formula, space group, case, method, remark, result
Mg2Al2S2Se3, P-3m1, -, DD-RSH-CAM, -, computed minimum vertical band gap 2.930 eV
Sr2ZrIrO6, C2/m, -, r²SCAN, -, density of electronic states g(E) within roughly 0.2 eV on either side of the Fermi level 0.343 states/eV per atom; G_H 50.81 GPa; VRH Young's modulus 139.3 GPa; largest single-site spin moment (m_max) 0.524 μ_B; polycrystalline Poisson's ratio ν (Hill average) 0.371; longitudinal sound velocity v_l (polycrystalline) 5.920 km/s
NpFe2Si2, I4/mmm, "+4.5% biaxial strain in (001), no Poisson relaxation", GGA-PBEsol, -, lowest zone-center optical phonon frequency (negative if imaginary) 78.51 cm^-1
Ba6Ni5O15, R32, +1% biaxial strain parallel to (10-10), HSE, -, computed VBM–CBM gap 2.44 eV
ZrTi2Pt2NiGe3, P1, "P1-ordered, unlike-pair fraction 56%", r²SCAN+rVV10, -, direction-averaged hole mass m_h (harmonic mean) 0.662 m_0
Pd4LiAg2, Immm, -, HSE, -, density of electronic states g(E) within roughly 0.2 eV on either side of the Fermi level 0.302 states/eV per atom
Hf4ZrSSe9, P3m1, -, r²SCAN+D3(BJ), -, ΔH_f -1.59 eV atom⁻¹
C6H4Br2O2Se, Pc, -, r²SCAN+D3(BJ), doubtful, average electron effective mass 1.02 m_0
HfPdBi, P-62m, -, PET-OMat-S (machine-learned potential), without LO-TO splitting, highest optical phonon frequency at Γ 169 cm^-1
Hg2Zn2Se3Te, C2, -, PET-OMAD-S (machine-learned potential), without LO-TO splitting, highest optical phonon frequency at Γ 213 cm^-1
NbZr2SiC4, P3m1, with the lattice vectors of NbTi2SiC4, GGA-PBEsol, -, density of electronic states g(E) within roughly 0.2 eV on either side of the Fermi level 0.316 states/eV per atom
CsInSnF6, P312, -, TASK, doubtful, direction-averaged hole mass m_h (harmonic mean) 5.797 m_0
FeRu7, Fm-3m, -, GGA-PBEsol, -, density of electronic states g(E) within roughly 0.2 eV on either side of the Fermi level 1.065 states/eV per atom; degree of spin polarisation around E_F -16.77 %; largest single-site spin moment (m_max) 1.569 μ_B
LaPtIn4Ga2, P4/mmm, +3% biaxial strain parallel to (001), PET-OMat-S (machine-learned potential), -, elastic strain energy 9.682 meV per atom; direction-averaged in-plane stress σ_ip (positive for tension) 2.277 GPa
α-chromium, -, sheared by +2.25% between the [001] and [110] axes, DFT-LDA, -, density of electronic states g(E) within roughly 0.2 eV on either side of the Fermi level 0.710 states/eV per atom; average Fermi velocity 5.298 10⁵ m/s
CoFe8Pt3, P2/m, -, GGA-PBEsol, -, density of electronic states g(E) within roughly 0.4 eV on either side of the Fermi level 1.163 states/eV per atom; degree of spin polarisation around E_F -24.83 %; largest single-site spin moment (m_max) 2.660 μ_B